compound; system; method; Bader charge of Ca [e]; shortest Ca-Se distance [Å]
Ca single atom on a free-standing 1H-WSe2 monolayer with a single O-for-Se substitution in the top Se layer; where it lands from below; r2SCAN+rVV10; 0.99; 2.89